DFT results

1. BeMg2SeTe2 in Imm2: SevenNet-0+D3(BJ) (machine-learned potential) frequency of the lowest Γ-point optical mode (negative values denote imaginary frequencies) 35.82 1/cm
2. CdZn5O6 in P3m1, trigonal: PBEsol+D3 (remark: doubtful: it includes the strain energy of another functional's geometry) E_form -1.38 eV atom⁻¹
3. NaLiNb2Se4 in P-3m1, trigonal: DFT (PBEsol) cell parameter a 3.497 Å, lattice parameter c 14.20 Å, crystal density 5.871 g/cm³, mean nearest-neighbour (NN) spacing 2.647 Å
4. C2H2N2O in Pnma, orthorhombic, at 3 GPa: HSE06+D3 cell volume per atom 9.7 Å^3/atom
5. SrB6 in Pm-3m, cubic: PET-MAD-S 1.6 (machine-learned potential) polycrystalline P-wave velocity 8.905 km s⁻¹, transverse wave speed c_T in a polycrystalline solid 5.549 km s⁻¹, elastic Debye temperature θ_D 832.0 K; vs experiment: Debye temperature = 889 K
6. Co7Ge in Pmm2, orthorhombic: r2SCAN meta-GGA cell volume per atom 11.0 Å^3/atom
7. Sb2Te3, two-dimensional structure: HSE06@PBE conduction band minimum below the vacuum level 3.97 eV
8. RuFe3Zn4 in P4/mmm, tetragonal: PBEsol+DMFT maximum long-time d-shell magnetic moment in the paramagnetic phase 2.075 μB, largest unscreened (instantaneous) d-shell local moment 2.400 μB
9. Sr2CaSn3O9 in Pm: MACE-MPA-0 (machine-learned potential) polycrystalline shear modulus in the Voigt-Reuss-Hill approximation 75.26 GPa, isotropic Young's modulus in the Voigt–Reuss–Hill (VRH) scheme 191.3 GPa, isotropic Poisson ratio (VRH) 0.271, polycrystalline P-wave velocity 6.374 km s⁻¹, transverse wave speed c_T in a polycrystalline solid 3.572 km s⁻¹, elastic Debye temperature θ_D 498.0 K
10. Fe3SnSe2 in P63/mmc, hexagonal, lattice parameters set to Fe3SnTe2 values: HSE06 hybrid DFT density of states within about 0.4 eV of the Fermi energy 0.205 states/eV per atom, spin polarisation near the Fermi level -19.55 %, highest spin moment of any atom 3.268 μB
11. Ba2HgMoO6 in I4/m, tetragonal: DFT (PBEsol) (remark: doubtful) hole effective mass (harmonic mean over directions) 0.709 m0
12. Cl in Cmce, orthorhombic, at 6 GPa: vdW-DF-cx (remark: doubtful) hole effective mass (harmonic mean over directions) 2.316 m0
13. CoNiAgSb4 in C2/m, +1% biaxial strain in the (010) plane: DFT (PBEsol) calculated bandgap energy 0.00 eV
14. RbHgBr3 in Pm-3m, cubic: optB88-vdW calculated bandgap energy 0.00 eV
15. HfNb2Cr2N5 in Imm2, orthorhombic: r2SCAN meta-GGA magnetic moment 0.42 μB per atom
16. V3SnO8 in P2, monoclinic: rSCAN density of states within about 0.4 eV of the Fermi energy 0.286 states/eV per atom, spin polarisation near the Fermi level 99.69 %, highest spin moment of any atom 1.167 μB
17. Sn in Cmcm, orthorhombic, biaxially strained by +1.5% in the (001) plane: PET-MAD-S 1.6 (machine-learned potential) elastic strain energy 3.493 meV/atom, average in-plane normal stress (+ tensile, − compressive) 0.987 GPa
18. Lu2SeO5 in Aem2, on the lattice of Bi2SeO5: HSE06+D3(BJ) calculated minimum vertical band gap 5.522 eV
19. C6H14Se5 in C2, at 3 GPa: PET-OMat-S+D3(BJ) (machine-learned potential) cell volume per atom 10.4 Å^3/atom
20. RbAgCdS2 in P2/c, monoclinic: DFT-LDA hole effective mass (harmonic mean over directions) 0.906 m0
21. NaNbO3 in P4mm, +3.6% shear strain between [001] and [110]: SevenNet-0 (machine-learned potential) elastic strain energy 2.227 meV/atom, shearing stress (τ) 1.556 GPa
22. Co2PdFe4 in I4mm, tetragonal: MACE-MPA-0 (machine-learned potential) E_form 0.00 eV atom⁻¹
23. NbCr2MnO8 in Cm, monoclinic: DFT (PBEsol) density of states within about 0.4 eV of the Fermi energy 0.292 states/eV per atom, spin polarisation near the Fermi level 61.48 %, highest spin moment of any atom 2.755 μB
24. KAgO2 in Pmmm, orthorhombic: CAM-B3LYP calculated minimum vertical band gap 5.998 eV